Computed values

At the ωB97X-D3(BJ) level, gaseous TePhCl (name: chloro(phenyl)tellurium) shows a Hirshfeld charge of the tellurium atom of 0.18 e, a Hirshfeld group charge of Ph of 0.00 e and a Hirshfeld charge of the chlorine atom of -0.18 e.